Computed values

Task: estimate the DFT-r2SCAN result for Gd$_{3}$Nb$_{4}$O$_{3}$ in Pm, no. 6 (remark: the magnetic order is undecided).
Answer: total magnetic moment per atom 0.4 μB per atom